{"compound": "Sc4RhNi2", "space_group": "R-3m", "system": "(0001) surface, 14.4 Å film", "method": "HSE06", "work function [eV]": 2.71}
{"compound": "(010) IrPtGe2 surface", "space_group": "P2_1/m", "system": "slab thickness = 5.5 Å", "method": "WC", "work function [eV]": 4.77}
{"compound": "(110) Nb8V2Mo surface", "space_group": "C2/m", "system": "slab thickness = 8.7 Å", "method": "r2SCAN", "work function [eV]": 3.87}
{"compound": "Cu7Al3", "space_group": "C2/m", "system": "(110) surface, 7.1 Å film", "method": "PBEsol", "remark": "doubtful: the cells may differ in a second way, such as a distortion that only some of them made, so their differences needn't come from the stated change", "work function [eV]": 4.54}
{"compound": "(001) Np2Se5 surface", "space_group": "P4_2/nmc", "system": "slab thickness = 5.2 Å", "method": "rVV10", "remark": "doubtful", "work function [eV]": 4.51}
{"compound": "(001) Hf2Au8Zn surface", "space_group": "Immm", "system": "slab thickness = 19.0 Å", "method": "mBEEF", "work function [eV]": 4.39}
{"compound": "(010) YSc5P6 surface", "space_group": "C2/m", "system": "slab thickness = 11.3 Å", "method": "vdW-DF", "work function [eV]": 4.01}
{"compound": "(110) Ag4Sn surface", "space_group": "I4/m", "system": "slab thickness = 13.8 Å", "method": "HSE06", "work function [eV]": 3.84}
{"compound": "RuI3", "space_group": "P-31m", "system": "two-dimensional crystal, 2 layers thick", "method": "r2SCAN+D3(BJ)", "work function [eV]": 5.41}
{"compound": "PdNb2Te6", "system": "Sn substituting for Nb in a sheet, 1 in 6", "method": "rev-vdW-DF2", "work function [eV]": 4.77}
{"compound": "Mn5Co6Si", "space_group": "Immm", "system": "(001) surface, 11.9 Å film", "method": "r2SCAN", "work function [eV]": 4.63}
{"compound": "(101) Ca3La4 surface", "space_group": "I4/mmm", "system": "slab thickness = 7.4 Å", "method": "r2SCAN", "work function [eV]": 2.83}
{"compound": "Au4CuGa", "system": "slab cut parallel to the (010) plane, film thickness ca. 11 Å, Miller indices {001} in the underlying tetragonal lattice, Ag substitution at the outermost Au positions", "method": "r2SCAN", "work function [eV]": 4.21}
{"compound": "(100) W5Mo4 surface", "space_group": "C2/m", "system": "slab thickness = 4.7 Å", "method": "r2SCAN", "work function [eV]": 4.25}
{"compound": "Zn2In2S5", "space_group": "R3m", "system": "two-dimensional crystal, 2 layers thick", "method": "PBEsol+D3(BJ)", "remark": "doubtful", "work function [eV]": 3.65}
{"compound": "(100) V6Mo surface", "space_group": "C2/m", "system": "slab thickness = 13.3 Å", "method": "r2SCAN+SOC", "work function [eV]": 4.00}